single Al adatom at a close-packed step of Ir(100) / r2SCAN+rVV10 / first-neighbour Ir distance at the step foot 2.51 Å / Bader net atomic charge at the bottom of the step 1.74 e / magnitude of the Hirshfeld spin moment at the step's foot 0.00 μB